{"formula": "YSn2", "sg": "Cmcm, no. 63", "case": "geometry optimized at the r²SCAN level, axis convention c < a < b", "xc": "LAK", "⟨vF⟩ [×10⁵ m/s]": 8.52}
{"formula": "LaNi9Si2", "sg": "I41/amd, no. 141", "case": "crystal structure from r2SCAN", "xc": "r2SCAN", "⟨vF⟩ [×10⁵ m/s]": 2.97}
{"formula": "LuNi2Ge2", "sg": "I4/mmm, no. 139", "case": "crystal structure from r2SCAN", "xc": "r2SCAN + SOC", "⟨vF⟩ [×10⁵ m/s]": 5.46}
{"formula": "half-Heusler MgPdSb", "case": "crystal structure from r2SCAN", "xc": "HSE06", "⟨vF⟩ [×10⁵ m/s]": 10.3}
{"formula": "Td-niobium iridium tetratelluride", "case": "r²SCAN geometry, a < b < c setting", "xc": "PBEsol", "remark": "without dispersion, so weakly bound layers or chains may lie too far apart", "⟨vF⟩ [×10⁵ m/s]": 2.44}
{"formula": "NiPdTe", "sg": "Pnma, no. 62", "case": "relaxed using the r2SCAN functional, b the shortest axis and a the longest", "xc": "LAK", "⟨vF⟩ [×10⁵ m/s]": 4.49}
{"formula": "Li2RhIn", "sg": "F-43m, no. 216", "case": "crystal structure from r2SCAN", "xc": "PBEsol", "⟨vF⟩ [×10⁵ m/s]": 7.95}
{"formula": "CaAuBi", "sg": "P63mc, no. 186", "case": "crystal structure from r2SCAN", "xc": "HSE06", "remark": "without dispersion, so weakly bound layers or chains may lie too far apart; its Fermi surface is small, so slight doping could change this greatly", "⟨vF⟩ [×10⁵ m/s]": 6.56}
{"formula": "CaIrSn2", "sg": "Cmcm", "case": "r2SCAN structure, axes a < c < b", "xc": "LAK", "⟨vF⟩ [×10⁵ m/s]": 6.85}
{"formula": "hafnium indium carbide MAX phase", "case": "crystal structure from r2SCAN", "xc": "LAK", "⟨vF⟩ [×10⁵ m/s]": 7.68}
{"formula": "ZrCuSi2", "sg": "P4/nmm, no. 129", "case": "crystal structure from r2SCAN", "xc": "PBEsol", "⟨vF⟩ [×10⁵ m/s]": 5.51}
{"formula": "HfPtAl", "sg": "P-62m, no. 189", "case": "crystal structure from r2SCAN", "xc": "HSE06", "⟨vF⟩ [×10⁵ m/s]": 4.72}